Computed values

An O atom (bonded to 2 In and 1 Zn; to 3 In and 1 Zn without the defect; 2.78 Å from the defect) at interstitial H (charge -1; as H on metal; nearest metals In at 1.8 Å, In at 1.9 Å, Ga at 3.1 Å, Ga at 3.2 Å and Zn at 3.4 Å) in am-InGaZnO$_{4}$ was studied in LAK on r²SCAN geometries (remark: such values missed their lab check; a learned potential made the glass; usually not the lowest form at this charge; includes a lasting rearrangement of the glass), where its ¹⁷O C_Q equals 4.94 MHz.